Computed values

Crystal, Symmetry, Case, Theory, Remark, Result
gas-phase dissociation AlMe(tBu)⁺ → AlMe⁺ + tBu, -, -, ωB97M-V//ωB97X-D3(BJ), not checked against measurements, energy change on dissociation at 0 K 3.07 eV
gaseous AsH2(OiPr), -, name: isopropoxyarsine, ωB97M-V//ωB97X-D3(BJ), the ion is at best metastable, cation relaxation energy (E_relaxed − E_neutral geometry) -1.03 eV
one Sn atom on free-standing monolayer 1H-WSe2 with O in place of one Se of the upper face, -, -, rev-vdW-DF2 on r2SCAN+rVV10 geometries, not checked against measurements; assumes that the spin changes freely, "through-sheet diffusion barrier from above, starting at the landing site 5.01 eV; energy barrier for penetration through the sheet from below, measured from the landing site 4.76 eV"
the reaction MoCl5* + SiCl3* → MoCl4* + SiCl4* on Si-terminated Mo3Si(110), -, -, harmonic transition-state theory on rev-vdW-DF2, this method missed its lab check on barriers, "log10(k_f/s⁻¹) at 200 °C, per site at unit coverages 5.2; log10(k_f/s⁻¹) at 300 °C, per site at unit coverages 6.8; log10(k_f/s⁻¹) at 400 °C, per site at unit coverages 7.8"
clean Rh(111) surface, -, "Cl atom (bonded to 3 Rh of the surface) of reacted SiMeCl3 (split into CH3Cl2Si (on Rh) and Cl (on Rh)), coverage 1.01 × 10¹⁴ cm⁻²", r2SCAN+rVV10, other products may be lower, d_min(Cl_ads–Rh_surf) 2.40 angstrom; max. Cl-Rh bond length (adsorbate-substrate) 2.45 angstrom; perpendicular height above the outermost heavy atom of the adsorbate-free substrate 1.9 angstrom
amorphous HfO2 with 6.7 OH per 100 Å² of surface, -, "reaction O-H* + HfCp(NMe2)3 → O-Hf(C5H5)(NMe2)2* + HNMe2 (HfCp(NMe2)3 = (cyclopentadienyl)tris(dimethylamido)hafnium) at a full inhibitor layer of butanoic acid (bound by nPrCOOH + OH* → C4H7O2* + H2O; 5.0 per nm²), less one molecule per cell,, 1.19 nm² supercell, gas pressure 10 Pa", transition-state theory on r2SCAN+rVV10, "not checked against measurements; a surface atom is drawn up, over an unknown barrier; an unconfirmed saddle; one patch of a glass that a learned potential made; with estimated vibrations", "Arrhenius E_a of the reaction from the adsorbed state at 250 °C 1.83 eV; log10 of the forward prefactor in s⁻¹ at 250 °C, with the adsorbed state as the initial state 10.6; log10 of the surface reaction rate constant relative to the adsorbed state, k in s⁻¹, T = 250 °C -7.1; log10 of the reverse rate constant in s⁻¹ at 250 °C 8.0; base-10 logarithm of the reactive sticking coefficient, 250 °C -17.9"
one Li atom on suspended single-layer 1H-WS2 containing one W vacancy, -, -, RPBE on r2SCAN+rVV10 geometries, not checked against measurements; a trap on the path costs more to leave; leaving the opening costs more, penetration barrier through the sheet from the landing site 0.03 eV
gas-phase reaction MoO2Br2 + C6H5OH → MoO2(OC6H5)Br + HBr, -, "second reactant: a molecular model of a phenolic hydroxyl; surface modeled: an oxidised carbon mask, or a resist", ωB97X-D3(BJ), -, "ΔS‡ (298 K, 1 bar, singlet path, vs. separated reactants) -176.0 J/(mol K); zero-point energy of the singlet transition state relative to the separated reactants -13.0 kJ mol⁻¹"
the gas-phase dissociative electron attachment e⁻ + PO2(OH) → PO(OH) + O⁻, -, -, ωB97M-V//ωB97X-D3(BJ), not checked against measurements, thermodynamic energy threshold E_thr at 0 K 3.38 eV
"a-SiO2, 1.4 free OH per square nanometre", -, "ligand transfer O* + Hhfac → O-H* + hfac*, which hands hfac to a top Si atom (originally bonded to 4 O), cell area 1.45 nm²", r2SCAN+rVV10, "not checked against measurements; a higher saddle may lie on the way; one patch of a glass that a learned potential made; other bonds change too; the barrier may be largely the molecule's release from another site; the site is in a strained three-membered ring; the surface is metastable, as it has a lower form", reverse reaction barrier 1.41 eV
gaseous ReMe⁺, -, "sextet, cation of: methylrhenium", ωB97X-D3(BJ), -, zero-point energy 0.948 eV; lowest harmonic frequency 574 cm⁻¹; largest harmonic wavenumber 3130 cm⁻¹
RuAl(110) with 1.0 Br per nm² on its terrace, -, "etch step *AlBr + *Br → AlBr2(g) (the Al is an adatom, and takes Br from the terrace), 1.00 nm² cell", r2SCAN+rVV10, its electronic state is in doubt; r2SCAN+rVV10's magnetism here may be an artefact, "aluminum-bromine distance in the transition-state geometry, for the bond that forms 2.35 angstrom; Ru-Br distance at the transition state, a bond that the reaction breaks, shorter of two 3.58 angstrom; Ru-Br distance at the transition state, a bond that the reaction breaks, longer of two 4.11 angstrom; ω_imag at the TS, lower bound on its absolute value 28 cm⁻¹"
splitting of surface-bound BF into adsorbed boron and fluorine atoms on Mo(111), -, -, harmonic transition-state theory on RPBE//rev-vdW-DF2, -, log10 k_f(200 °C) in s⁻¹ 4.9; log10 k_f(300 °C) in s⁻¹ 6.2; log10 k_f(400 °C) in s⁻¹ 7.1; log10 of the backward rate constant in site⁻¹ s⁻¹ at 300 °C and unit coverages 3.8
Al(C2H5)3* on Al/Ni-terminated NiAl(110) precovered with 5.3 C2H5/nm², -, A = 0.94 nm², r2SCAN+rVV10//rev-vdW-DF2, the same calculation in rev-vdW-DF2 missed its lab check on clean surfaces; the layer rearranges into a lower form than its reference; an adsorbed state may be short-lived; it binds differently on the clean surface, "E_ads − E_ads(clean surface), positive if weaker 0.69 eV"
Al(N(CH3)2)Cp adsorbed on Al/Rh-terminated RhAl(110), -, -, rev-vdW-DF2, this method missed its lab check, "ΔE_f [Al(s), CH4(g), NH3(g), H2(g) reference] 5.01 eV"
amorphous InGaZnO4, -, "O atom (neighbours Ga at 1.95 Å (which has 4 O), In at 2.15 Å (5 O), In at 2.20 Å (5 O), In at 2.31 Å (5 O)), defect-free, quenched sample 1, 1 eV broadening, energy scale calibrated to ZnO's measured peak", r2SCAN with a full core hole, not checked against measurements; a learned potential made the glass, absolute height of the 1st of 3 peaks in the oxygen K-edge absorption spectrum 1.20 Mb; O K-edge XAS intensity at the top of peak 2 of 3 (as a cross section) 0.59 Mb; O K-edge absorption cross section at the 3rd of 3 peaks 0.38 Mb
CoSi2, "Fm-3m, No. 225", "free-standing (100) nanofilm (thickness 1.24 nm), 9-atomic-layer slab, Si termination on both surfaces, 300 K, current ∥ [001]", PBEsol on rescaled r2SCAN geometries, not checked against measurements, ballistic conductance per unit width 14.9 G₀/nm; Sharvin conductance per unit area 0.929 ×10¹⁵ S/m²; ratio of ballistic conductance per cross-sectional area to that of the bulk 1.15; conductivity normalised by its bulk value at the same constant τ 0.940
Zn/Si co-substituted wurtzite AlN with cation-site fractions of 8.33% Zn and 8.33% Si, -, "(0001) epitaxial film, -3% biaxial strain, alloy modeled by one Al40Zn4Si4N48 SQS, polarization reversal of 48 formula units along the lowest path found without constraints", HSE06 on r2SCAN+rVV10 geometries, -, computed VBM–CBM gap (at the transition state) 4.52 eV
"Ru(0001), with a quarter layer of O in hcp hollows (2×2)", -, "intact adsorbed benzene, coverage 0.99 per nm²", r2SCAN on r2SCAN+rVV10 geometries, -, work function with the adsorbate present 4.22 eV
wurtzite-type AlN, -, cell relaxed to zero stress, r2SCAN+rVV10, -, density ρ 3.281 g/cm^3; effective polar phonon frequency perpendicular to c 680 cm⁻¹; effective polar phonon frequency along c 623 cm⁻¹
H-passivated Ge(100)-2×1 with each dimer atom bonded to one H, -, "reaction Ge-H* + SiH2Cl2 → Ge-Cl* + SiH3Cl, 1.28 nm² supercell, gas pressure 10 Pa", transition-state theory on r2SCAN+rVV10, this method missed its lab check on sticking probabilities, "log10(r_net / s⁻¹) per site at 150 °C, competing reactions neglected -12.7; log10(r_net / s⁻¹) per site at 250 °C, competing reactions neglected -10.2; log10(r_net / s⁻¹) per site at 350 °C, competing reactions neglected -8.4; log10(r_net / s⁻¹) per site at 450 °C, competing reactions neglected -7.1"
Ru_Ta in Ta(110) (site depth 4.6 Å), -, -, RPBE on rescaled rev-vdW-DF2 geometries, the same calculation in rev-vdW-DF2 missed its lab check on pure metals, formation energy of substitutional Ru on the Ta site (referenced to the elemental solids) -1.14 eV
Mn on the Ni site at the (011) twin boundary in MnP-type NiSi, -, "optimal segregation site, A = 0.66 nm² per solute atom", r2SCAN meta-GGA, -, nearest Si neighbor distance of the Mn solute 2.22 angstrom; nearest Ni neighbor distance of the Mn solute 2.66 angstrom; Bader charge of solute Mn 0.03 e; on-site moment of the Mn solute by Hirshfeld population analysis 1.50 μB; volume of the Voronoi polyhedron around the Mn solute 11.7 Å3
clean Cu(111) surface, -, "reaction [C2H5S]* + HfCp(NMe2)3 → NMe2* + [C2H5S]Hf(C5H5)(NMe2)2 (HfCp(NMe2)3 = (cyclopentadienyl)tris(dimethylamido)hafnium) at a full inhibitor layer of ethanethiol (bound by EtSH → C2H5S* + ½ H2; 6.1 per nm²), less one molecule per cell,, 1.48 nm² supercell, gas pressure 10 Pa", transition-state theory on optB88-vdW//r2SCAN+rVV10, "not checked against measurements; from a constrained structure, not a true saddle; the separated products may be too high; with estimated vibrations", "log10(r_net / s⁻¹) per site at 150 °C, competing reactions neglected -23.6; log10(r_net / s⁻¹) per site at 250 °C, competing reactions neglected -19.6; log10(r_net / s⁻¹) per site at 350 °C, competing reactions neglected -16.9"